Task: estimate the DD-PBE0 on HSE06 geometries result for Mg on the Si site complexed with H in an interstitial position in 4H-SiC (4H polytype, charge 0, spin 1/2, on the quasi-cubic site of Si, about C1 symmetry, nucleus: Si with 4 C at 1.85 to 1.89 Å, 1.85 Å from the atom with the most spin, the lower in isotropic coupling's size of 2 such).
Answer: Voronoi spin population of the atom 0.002 electrons